Q: What does r2SCAN meta-GGA give for RhSeF [No. 156]?
A: The r²SCAN energy gap without spin-orbit interaction is 1.01 eV.

Task: estimate the r²SCAN+U result for NaFeP2O7 [P21/c].
Answer: bandgap pressure coefficient α_P 37.0 meV/GPa, computed bandgap volume deformation potential α_V -2.89 eV, computed hydrostatic deformation potential of the lowest direct gap (dE/d ln V) -2.81 eV, volume dependence of the magnetic moment, ∂ln m/∂ln V 0.00 and modulus of hydrostatic compression 78.1 GPa

Task: estimate the r2SCAN meta-GGA result for Mg2PdGa [No. 11].
Answer: 4d-projected electron count per Pd site in the occupied bands 9.5, palladium 4d band centre (filled states only, Fermi level at zero) -3.51 eV, 4s-projected electron count per Ga site in the occupied bands 1.5, gallium 4s band centre (filled states only, Fermi level at zero) -6.46 eV, 4p-projected electron count per Ga site in the occupied bands 3.1 and gallium 4p band centre (filled states only, Fermi level at zero) -2.86 eV

Task: estimate the r2SCAN meta-GGA result for Ag2NpO4 [No. 12].
Answer: nearest-neighbour Np–O distance 1.92 Å and nearest-neighbour Ag–O distance 2.12 Å

Task: estimate the r²SCAN+rVV10 result for BaCuSb2 [No. 63].
Answer: barium 5d density of states at the Fermi energy per eV per barium atom 0.16, copper 3d density of states at the Fermi energy per eV per copper atom 0.10, antimony 5s density of states at the Fermi energy per eV per antimony atom 0.040 and antimony 5p density of states at the Fermi energy per eV per antimony atom 0.35

Q: What does r2SCAN meta-GGA give for FeNi5 [No. 12]?
A: The elastic constant C11 is 310 GPa, the elastic constant C12 is 173 GPa, the elastic constant C13 is 159 GPa, the elastic constant C22 is 366 GPa, the elastic constant C23 is 90.3 GPa and the elastic constant C33 is 388 GPa.

Q: What does r2SCAN meta-GGA give for Ti3AlN [No. 63]?
A: The avg. Bader vol. (Ti) is 11.7 Å^3, the avg. Bader vol. (Al) is 22.6 Å^3 and the avg. Bader vol. (N) is 11.5 Å^3.

Task: estimate the r2SCAN meta-GGA result for Sr2TiPt4Sn3 [No. 115].
Answer: largest spin magnetic moment in an atom-centered sphere 0.85 μB